DFT results

Compound  System  Functional  Remark  Shortest bond length Ru-Ru [Å]  Longest bond length Ru-Ru [Å]  Bond length Ru-In (to the adsorbate) [Å]
clean (0001) surface of ruthenium  surface Ru atom (bonded to 9 Ru, and to In of the adsorbate; level with the adsorbate-free surface's top heavy atom; one of 3 alike) beside reacted InMe3 (split into CH3In (on Ru) and 2 × CH3 (on Ru)), adsorbate coverage of 0.99 per nm²  r²SCAN+rVV10  other products may be lower  2.56  2.76  2.69